[r2SCAN+rVV10//rev-vdW-DF2] reaction Ru(PhEt)(chd)* → Ru(cyclo[CH2CHCHCHCHCH])(PhEt)* + H* on Ru(0001) precovered with 1.3 PhEt per nm², 1.59 nm² cell, PhEt: ethylbenzene, chd: 1,3-cyclohexadiene (remark: the same calculation in rev-vdW-DF2 missed its lab check on clean surfaces' barriers): ETS − EIS, with the adsorbed reactant as initial state = 0.80 eV, ΔΔE_TS (covered − clean, each vs. gas phase) = 0.25 eV
[optB88-vdW//rev-vdW-DF2] surface reaction Cp(ads) → CHCHCHCHCH(ads) on Ir(111) (remark: the same calculation in rev-vdW-DF2 missed its lab check): ETS − EIS, with the adsorbed reactant as initial state = 1.19 eV
[RPBE//rev-vdW-DF2] CHCHCHCHC(ads) → CHCHCHC(ads) + CH(ads) on Rh(111): ETS − EIS, with the adsorbed reactant as initial state = 1.09 eV
[rev-vdW-DF2] the reaction Mo(CH3C(O)CC(CH3)O)* → Mo* + CH3C(O)CC(CH3)O* on Mo(110) (remark: this method missed its lab check): ETS − EIS, with the adsorbed reactant as initial state = 0.53 eV
[rev-vdW-DF2] the reaction MoO* → Mo* + O* on Mo/Si-terminated tetragonal MoSi2(110) (remark: this method missed its lab check; only an estimate, as no saddle converged): ETS − EIS, with the adsorbed reactant as initial state = 0.75 eV